Simulation summary

Within DFT (PBEsol), Dion–Jacobson phase Nb<sub>3</sub>Sr<sub>2</sub>CsO<sub>10</sub> is found to have an energy of formation of -2.88 eV per atom.